Formula & Space group & Case & Method & Principal ¹³C hyperfine value (smallest in size) [MHz] & Principal ¹³C hyperfine value (middle in size) [MHz] & Principal ¹³C hyperfine value (largest in size) [MHz] & Core-polarization part of the isotropic ¹³C hyperfine coupling [MHz] \\
\hline
4H-SiC & P63mc & As on Si's site next to a vacancy of C, 4H polytype, charge +2, spin 1/2, on the hexagonal site of C and the hexagonal site of Si, about C3v symmetry, nucleus: C with 4 Si at 1.88 to 1.89 Å, 4.78 Å from the atom with the most spin, mean of 3 alike & hybrid DFT (HSE06) & 4.88 & 4.89 & 8.20 & -1.02 \\